DFT results

With r2SCAN, we obtain for the La–Hf complex (La_Al–Hf_Al) in α-Al2O3 (R-3c, rhombohedral) (in its lowest form at each charge) (remark: the supercell may bias an open shell's anisotropy; not checked against measurements) a slope of the formation energy with tensile biaxial strain in the (001) plane (charge -1, Fermi level at the valence band top) of -1022 meV/%, a slope of the formation energy with tensile strain under uniaxial stress along [100] (charge -1, Fermi level at the valence band top, minimum over orientations) of -401 meV/% and a slope of the formation energy with tensile strain under uniaxial stress along [100] (charge -1, Fermi level at the valence band top, maximum over orientations) of -338 meV/%.

With HSE06, we obtain for the N–N complex (N_O–N_O) in cubic Sc2O3 (Ia-3, cubic) (in its lowest form at each charge) (remark: the supercell may bias an open shell's anisotropy; not checked against measurements) a slope of the formation energy with tensile biaxial strain in the (001) plane (charge +3, Fermi level at the valence band top, minimum over orientations) of -205 meV/%, a slope of the formation energy with tensile biaxial strain in the (001) plane (charge +3, Fermi level at the valence band top, maximum over orientations) of -80 meV/%, a slope of the formation energy with tensile strain under uniaxial stress along [110] (charge +3, Fermi level at the valence band top, minimum over orientations) of -83 meV/% and a slope of the formation energy with tensile strain under uniaxial stress along [110] (charge +3, Fermi level at the valence band top, maximum over orientations) of 12 meV/%.